We ran r2SCAN+rVV10 on rocksalt TaC and found that its enthalpy of formation is -0.72 eV/atom. In the lab, it shows a formation enthalpy of -142 kJ/mol (298 K).

We ran r2SCAN ΔSCF with a full core hole on H–Si–CH2–Si–F dimers at +1% strain and found that its 2p core-level shift (CLS) of the left silicon atom is 0.40 eV and its Si 2p binding energy shift of the right atom is 1.30 eV.

When the (110) surface plane of YAuTe (space group F-43m) is calculated with r2SCAN+rVV10, the VBM depth below vacuum is 4.64 eV.

We ran r2SCAN on Y5AgSn3 (space group P63/mcm) and found that its enthalpy of formation is -0.77 eV/atom.

When Sr2OI2 (space group Ibam) is calculated with r2SCAN, the mass density is 4.60 g/cm³, the decomposition energy (negative if stable) is -18 meV per atom and the cohesive energy per atom is 4.19 eV/atom.

When SrCa7O8 (space group Fm-3m) is calculated with r2SCAN+rVV10, the net magnetic moment μ is 0.00 μ_B/atom.

When CsKSi2H6 (space group R-3m) is calculated with r2SCAN+U, at the ground state's structure, the predicted position of the Eu(II) 5d state below the host CB edge is 1.21 eV.

When the (110) surface plane of CsCl-type LiAu is calculated with r2SCAN, the E_vac − EF is 3.77 eV.

When the (11-21) surface plane of ScRhAs (space group P-62m) is calculated with RPBE, the RPBE energy of CH4 fragments coadsorbed on neighboring sites is 0.23 eV.

We ran r2SCAN on TmMgPt (space group P-62m) and found that its enthalpy of formation is -1.05 eV/atom.

We ran our DFT code (r2SCAN, Freysoldt) on VO3 (threefold site) adjacent to Sn in HfO2 with Δμ(O) = −3 eV and found that its trap depth Et for the first electron is 2.06 eV, its E_relax for the first trapped electron is 1.53 eV, its U_eff is -0.531 eV and its E_bind is 0.379 eV.

When CsZnSb (space group P63/mmc) is calculated with r2SCAN+rVV10, the enthalpy of formation is -0.50 eV/atom.

We ran r2SCAN on CsPb5F11 (space group Cm) and found that its net magnetic moment μ is 0.00 μ_B/atom.

When IrCu4Zn (space group P-6) is calculated with r2SCAN, the cell volume per atom is 12.4 A^3/atom.

When a solid solution of 45 mol% ZnTe in MgTe, Li-doped at a level of 10^15.4 cm⁻³, after growth at 600 °C with anion share 1 is calculated with HSE (33% exact exchange) defect energies in mass action (remark: in holes, at the solubility limit), the log10 of the doping limit in cm⁻³ is 16.07.

When KLiS (space group P4/nmm) is calculated with HSE06, the calculated VBM–CBM gap is 4.26 eV.

We ran r2SCAN+rVV10 on CsCd (space group R-3m) and found that its cell volume per atom is 56.1 A^3/atom.

When NdRu2P2 (space group I4/mmm) is calculated with r2SCAN, the mass density is 8.17 g/cm³, the decomposition energy (negative if stable) is -49 meV per atom and the electronic density of states at the Fermi level N(EF) is 0.45 per eV per atom.

We ran r2SCAN+rVV10 on OsSi4P4 (space group P1) and found that its net magnetic moment μ is 0.00 μ_B/atom.

We ran VASP (PBEsol with hybrid band edges) on the 4H polytype of SiC containing 10^19.9 Al dopant atoms/cm³ after growth at 1900 °C with anion share 1 and found that its log₁₀(p/cm⁻³) is 17.46, its log10 of the compensating charge density in cm⁻³ is 17.37 and its supersaturation Δμ is -0.0464 eV.

We ran r2SCAN+rVV10 on SrAlH4I (space group P4/n) and found that its cell volume per atom is 20.3 A^3/atom.

When Ti2Cd3 (space group P-3m1) is calculated with r2SCAN+rVV10, the mass density is 7.46 g/cm³, the cohesive energy per atom is 2.74 eV/atom and the electronic density of states at the Fermi level N(EF) is 0.51 per eV per atom.

When Ba3Se4I2 (space group C2/c) is calculated with HSE06, the calculated VBM–CBM gap is 2.53 eV.

When Y2Os2Al (space group C2/c) is calculated with r2SCAN (remark: the magnetic order is undecided), the maximum local magnetic moment is 0.18 Bohr magnetons, the saturation magnetization is 0.07 T, the magnitude of the spin polarization at the Fermi level is 15 % and the energy change from FM to the most stable non-FM ordering is 4 meV per magnetic atom.